With r2SCAN+rVV10, we obtain for the etch step *Zr + *OH + HF(g) + HF(g) → *Zr-F + HF(g) + H2O(g) (HF turning OH into H2O, with a second HF as the proton's relay) on hydroxylated m-ZrO2(-111), 2.3 terminal OH, 2.3 bridging OH and 2.3 H2O nm⁻² (cell area 1.33 nm²) (remark: the saddle covers only a later part of the step; charges from the smooth valence density) an AIM atomic charge of the reacting Zr at the TS geometry of 2.68 e and an AIM atomic charge of the reacting O at the TS geometry of -1.34 e.